DFT results

Task: estimate the DFT-PBEsol result for Au<sub>5</sub>Os<sub>4</sub> [I4/mmm].
Answer: bulk modulus B 242 GPa

Q: What does PET-OMat-S (machine-learned potential) give for Ba3PbS4 [P4/mmm]?
A: The lowest q = 0 optical phonon frequency ν<sub>opt</sub> (minus sign if imaginary) is -94.94 cm-1.